Calculated properties

Pt₃Au (Pm3̄m) by DFT-PBEsol (remark: doubtful) -> ΔH_mix from the Fm3̄m end members Pt and Au 60.63 meV per atom
TiBi (P4/nmm), 2D form, 2 layers thick by rev-vdW-DF2 -> cleaving energy 0.40 J/m2
Ga₂S₃ (digallium trisulfide), Co_{Ga} center (6-fold site) in a sheet, 1/16 substitution by r²SCAN+rVV10 (remark: doubtful) -> VBM depth below vacuum 6.86 eV
HfCoGe (Pnma), (001) face, 7.1 Å thick by HISS (remark: doubtful: it includes the strain energy of another functional's geometry) -> E_surf 2.56 J/m2